Calculations on BaCu$_2$As$_2$ (I4/mmm) with anisotropic Eliashberg theory in r2SCAN yield a T$_c$ (anisotropic Eliashberg, r2SCAN) of 5.6 K.